DFT results

Li3TbAs2 [P-3m1] | ab initio molecular dynamics (r²SCAN, at a learned potential's melting point) (remark: with its light atoms made heavier) | atom-averaged self-diffusivity of the melt at the predicted melting point from first-principles molecular dynamics 5.9 10⁻⁵ cm²/s
LaIr2Si2 [I4/mmm] | ab initio molecular dynamics (r²SCAN, at a learned potential's melting point) (remark: with its light atoms made heavier) | atom-averaged self-diffusivity of the melt at the predicted melting point from first-principles molecular dynamics 1.8 10⁻⁵ cm²/s
CsCl-type CaTl [Pm-3m] | ab initio molecular dynamics (r²SCAN, at a learned potential's melting point) (remark: with its light atoms made heavier) | atom-averaged self-diffusivity of the melt at the predicted melting point from first-principles molecular dynamics 2.6 10⁻⁵ cm²/s
LaPt2Si2 [P4/nmm] | ab initio molecular dynamics (r²SCAN, at a learned potential's melting point) (remark: with its light atoms made heavier) | atom-averaged self-diffusivity of the melt at the predicted melting point from first-principles molecular dynamics 2.4 10⁻⁵ cm²/s
cubic CaAuBi | ab initio molecular dynamics (r²SCAN, at a learned potential's melting point) (remark: with its light atoms made heavier) | atom-averaged self-diffusivity of the melt at the predicted melting point from first-principles molecular dynamics 1.5 10⁻⁵ cm²/s